Computed values

triclinic O4Pb2Sn in P1, No. 1, (001) in-plane biaxial strain of +4.5%, no out-of-plane cell relaxation
functional: PBE0
calculated band gap: 3.36 eV

rhombohedral MgN2Ta in R-3m, No. 166
functional: RPA@r2SCAN
E_f: -1.18 eV per atom

wolframite-type indium vanadate in P2/c, No. 13, (001) in-plane biaxial strain of +3%, no out-of-plane cell relaxation
functional: PBEsol
calculated band gap: 1.61 eV

orthorhombic CNTi3W in Imm2, No. 44
functional: PBEsol
longitudinal sound velocity vl (polycrystalline): 6.730 km s⁻¹
shear sound speed (polycrystalline): 3.751 km s⁻¹
ΘD (elastic): 535.6 K

tetragonal BaFLaS2 in P4/nmm, No. 129, biaxially strained by +0.5% in the (100) plane
functional: PET-OMat-S (machine-learned potential)
strain energy per atom: 0.404 meV atom⁻¹
mean in-plane normal stress in the tension-positive convention: 0.472 GPa

monoclinic Ba2Ga3In in Cm, No. 8
functional: PBEsol
V/N: 26.4 Å^3/atom

monoclinic Cl4InNaRb2 in P2/m, No. 10
functional: HSEsol
highest phonon frequency at q = 0 for the cell used in the calculation: 167.3 1/cm

hexagonal BaGeZn in P63/mmc, No. 194, biaxially strained by +0.8% in the (0001) plane
functional: HSEsol
N(E) within ~0.2 eV of EF: 0.111 states/eV per atom
strain energy per atom: 1.063 meV atom⁻¹
mean in-plane normal stress in the tension-positive convention: 0.852 GPa

TiCu3 in P4/mmm
functional: PBEsol
elastic stiffness coefficient c13: 140.3 GPa
elastic stiffness coefficient c33: 160.8 GPa
elastic stiffness coefficient c44: 69.64 GPa
highest phonon frequency at q = 0 for the cell used in the calculation: 238.8 1/cm
maximum spin magnetic moment on a single atom: 0.474 μB
Hill-averaged Poisson ratio: 0.393

TiTaAlC in P63mc
functional: PBEsol
phonon-limited in-plane resistivity ρab at 300 K: 14.11 μΩ·cm
phonon-limited electrical resistivity ρc at 300 K: 15.72 μΩ·cm
electron-phonon coupling constant λ: 0.187
electronic MFP λe (T = 300 K): 13.48 nm

tetragonal CaCo2Zr2 in I4/mmm, No. 139
functional: PBEsol+DMFT
max. long-lived d moment (PM state): 0.092 μB
maximum short-time (τ = 0) d-shell moment: 1.424 μB
ratio of the quasiparticle effective mass to the band mass: 1.110

hexagonal CaPt4YZn2 in P-6m2, No. 187
functional: BLYP
E_f: -1.05 eV per atom